First-principles data

PET-MAD-S 1.6 (machine-learned potential) gives Cs$_{2}$Na$_{2}$PoTe in Imma, no. 74 a formation energy of -1.19 eV per atom.
LDA predicts that Mo$_{4}$TaTi in Cmmm, no. 65 has a formation energy of -0.18 eV per atom.
SevenNet-0 (machine-learned potential) predicts that Sc3Ga in Pm-3m has a formation energy of -0.35 eV per atom.
vdW-DF3-opt1 gives MgHg2ZnS4 in I-42m (remark: doubtful: it includes the strain energy of another functional's geometry) a formation energy of -0.71 eV per atom.
r2SCAN predicts that Sc4Nb4Sn3Ge in I4mm has a formation energy of -0.54 eV per atom.
r2SCAN predicts that HgMgSe$_{2}$ in P2$_{1}$/m, no. 11 has a formation energy of -0.81 eV per atom.
LDA gives scheelite-type AsLaO$_{4}$ a formation energy of -2.55 eV per atom. When AsLaO4 (P21/c) is measured, the formation enthalpy is -1556.9 kJ/mol (298 K).
PBEsol predicts that Ag$_{2}$AlGd$_{2}$Y in I4mm, no. 107 has a formation energy of -0.36 eV per atom.
LDA gives AuCaSi in Pmma, no. 51 (remark: doubtful: it includes the strain energy of another functional's geometry) a formation energy of -0.62 eV per atom.
r2SCAN predicts that In7Al in Fm-3m has a formation energy of 0.08 eV per atom.
PET-OMat-S (machine-learned potential) predicts that MgZn3SeTe2S in Pm has a formation energy of -0.66 eV per atom.
r2SCAN predicts that AgCdCsTe$_{2}$ in I$\bar{4}$m2, no. 119 has a formation energy of -0.74 eV per atom.